DFT results

DFT (r2SCAN) gives Cd₄S₂SnTe₃ (I4mm) a theoretical density of 6.440 g/cc, an average nearest-neighbor distance of 2.746 Å, a cell parameter a of 4.246 Å, a c of 29.05 Å and an average distance from the Cd site to the atoms in its nearest-neighbour shell of 2.957 Å.
r²SCAN+D3(BJ) predicts that Bi4As2Te3 (P-3m1) has a theoretical density of 8.097 g/cc, an average nearest-neighbor distance of 3.003 Å, a cell parameter a of 4.294 Å, a c of 17.57 Å and an average distance from the Te site to the atoms in its nearest-neighbour shell of 3.140 Å.
DFT (r2SCAN) predicts that AlGaYZn₂ (Pmm2) has a theoretical density of 5.825 g/cc and an average nearest-neighbor distance of 2.597 Å.
r²SCAN+D3(BJ) gives WS2 (R-3m) a theoretical density of 7.642 g/cc, an average nearest-neighbor distance of 2.416 Å, a cell parameter a of 3.205 Å, a c of 18.17 Å and a ⟨d⟩ from the W site to its 6 NNs of 2.416 Å. In the lab, WS2 (P63/mmc) shows a density of 7.6 g/cm³.
DFT-PBEsol predicts that Cd₂Mg₂Sr (I4/mmm) has a theoretical density of 4.504 g/cc, an average nearest-neighbor distance of 2.987 Å, a cell parameter a of 4.540 Å, a c of 12.92 Å and a ⟨d⟩ from the Cd site to its 5 NNs of 2.892 Å.
DFT-PBEsol predicts that Ge2MgSSe2 (P-3m1) has a theoretical density of 4.855 g/cc, an average nearest-neighbor distance of 2.708 Å, a cell parameter a of 3.882 Å, a c of 9.424 Å and a ⟨d⟩ from the Ge site to its 6 NNs of 2.742 Å.
DFT (r2SCAN) gives Co₃Sr (R3̄m) a theoretical density of 5.734 g/cc, an average nearest-neighbor distance of 2.504 Å, a cell parameter a of 4.056 Å, a c of 16.13 Å and a ⟨d⟩ from the Co site to its 6 NNs of 2.370 Å.
DFT-PBEsol predicts that FeGe₂Mn (Cmmm) has a theoretical density of 8.980 g/cc and an average nearest-neighbor distance of 2.478 Å.